{"compound": "CuB2C8N8", "system": "P substituting for N (site 1 of 3) in a sheet, 1 in 8", "method": "DFT-LDA", "remark": "doubtful: it includes the strain energy of another functional's geometry", "substitution energy [eV]": 1.61}
{"compound": "monoclinic intermetallic V4W5", "space_group": "C2/m", "system": "(010) slab, 8.6 Å thick layer", "method": "DFT (PBEsol)", "density of states N(E) averaged over approximately EF ± 0.2 eV [states/eV per atom]": 0.911}
{"compound": "InAl4Sb5", "space_group": "I-4", "method": "DFT (PBEsol)", "volume per atom [Å3/atom]": 30.1}
{"compound": "rhombohedral Ti3Nb2Al2C3 (titanium niobium aluminum carbide)", "space_group": "R3m", "system": "neutral C-site vacancy (site 3 of 3), supercell size: 40 atoms, reference: pure elements", "method": "hybrid DFT (HSE06)", "remark": "doubtful: it includes the strain energy of another functional's geometry", "formation energy E_f [eV]": 3.47}